First-principles data

| Formula | Case | Method | Remark | Result |
|---|---|---|---|---|
| a free-standing (110) film of 8 cation layers cut from polar orthorhombic (Pca21) ZrO2 | polar axis c, with 3 NH3 taken up on each face per 37 Å² cell | r2SCAN+rVV10 | not checked against measurements | surface relaxation of the metal-layer spacing d_1,2 compared with the bulk crystal (first layer outermost, mean of both surfaces) -6.1 %; surface relaxation of the metal-layer spacing d_2,3 compared with the bulk crystal (first layer outermost, mean of both surfaces) 2.2 %; surface relaxation of the metal-layer spacing d_3,4 compared with the bulk crystal (first layer outermost, mean of both surfaces) -1.6 %; surface relaxation of the metal-layer spacing d_4,5 compared with the bulk crystal (first layer outermost, mean of both surfaces) 0.9 % |
| free-standing HfO$_{2}$ slab (parent phase: antipolar orthorhombic Pbca, orientation: (011), cation layers: 12) | indices based on a 10.0 × 5.2 × 5.0 Å unit cell, bare surfaces | r2SCAN+rVV10 | this method missed its lab check | surface relaxation of the metal-layer spacing d_1,2 compared with the bulk crystal (first layer outermost, mean of both surfaces) -10.9 %; surface relaxation of the metal-layer spacing d_2,3 compared with the bulk crystal (first layer outermost, mean of both surfaces) 3.9 %; surface relaxation of the metal-layer spacing d_3,4 compared with the bulk crystal (first layer outermost, mean of both surfaces) 0.0 %; surface relaxation of the metal-layer spacing d_4,5 compared with the bulk crystal (first layer outermost, mean of both surfaces) 0.1 %; surface relaxation of the metal-layer spacing d_5,6 compared with the bulk crystal (first layer outermost, mean of both surfaces) -0.3 %; surface relaxation of the metal-layer spacing d_6,7 compared with the bulk crystal (first layer outermost, mean of both surfaces) 0.2 % |
| slab model of the orthorhombic Pbcn Hf$_{0.5}$Zr$_{0.5}$O$_{2}$ (001) surface (free-standing, 6 cation layers) | 1 H$_{2}$O adsorbed on each side of the slab per 28 Å² cell, Hf and Zr on alternating planes, indexed to a 5.0 × 5.7 × 5.2 Å bulk cell | r2SCAN+rVV10 | not checked against measurements | surface relaxation of the metal-layer spacing d_1,2 compared with the bulk crystal (first layer outermost, mean of both surfaces) 1.0 %; surface relaxation of the metal-layer spacing d_2,3 compared with the bulk crystal (first layer outermost, mean of both surfaces) 0.0 %; surface relaxation of the metal-layer spacing d_3,4 compared with the bulk crystal (first layer outermost, mean of both surfaces) 0.1 % |